Computed values

Formula; Space group; Functional; Effective mass of electrons [m0]
CsRbCa2As2; P4mm; vdW-DF3-opt1; 0.21